1. BAlAsBi in R3m: MS2 hole mass (harmonic mean over directions) 0.118 m_e
2. Sc2YInO6 in Cm: PBEsol (remark: doubtful) hole mass (harmonic mean over directions) 3.565 m_e
3. Cs4HgP2 in R-3m: r2SCAN hole mass (harmonic mean over directions) 1.151 m_e
4. NaInO2 in R-3m, -1% uniaxial strain along [11-20]: LAK (remark: doubtful) hole mass (harmonic mean over directions) 1.589 m_e